Computed values

## Cu6Ag(010) surface (Immm, No. 71), 3.5 Å thick film
HSE results
remark: doubtful
near-Fermi-level density of states (DOS, window half-width ≈ 0.2 eV): 0.339 states/eV per atom

## RhV2C(11-20) surface (R3m, No. 160), 4.3 Å thick film
BEEF-vdW results
near-Fermi-level density of states (DOS, window half-width ≈ 0.2 eV): 1.057 states/eV per atom

## Ni2AuIn (P6mm), (10-10) surface, 5.8 Å film
r²SCAN results
remark: doubtful
near-Fermi-level density of states (DOS, window half-width ≈ 0.2 eV): 0.727 states/eV per atom

## Fe3V2Ta (P4/mmm, No. 123)
LDA results
near-Fermi-level density of states (DOS, window half-width ≈ 0.2 eV): 0.737 states/eV per atom

## Sc2N(11-20) surface (P6_3mc, No. 186), 8.0 Å thick film
GGA-PBEsol results
near-Fermi-level density of states (DOS, window half-width ≈ 0.2 eV): 0.867 states/eV per atom

## Bi4Ti(101) surface (P4/mcc, No. 124), 8.9 Å thick film
GGA-PBEsol results
remark: doubtful: the average over energy may be far from the value at the Fermi level itself, and can even change the other way
near-Fermi-level density of states (DOS, window half-width ≈ 0.2 eV): 0.591 states/eV per atom

## AuNb3(110) surface (P4/mmm, No. 123), 7.1 Å thick film
optB88-vdW results
near-Fermi-level density of states (DOS, window half-width ≈ 0.2 eV): 0.960 states/eV per atom

## AlCuCoIr(110) surface (F-43m, No. 216), 8.2 Å thick film
vdW-DF results
near-Fermi-level density of states (DOS, window half-width ≈ 0.2 eV): 1.058 states/eV per atom
spin polarization around the Fermi energy: -59.21 %
maximum atom-resolved spin moment: 1.568 Bohr magnetons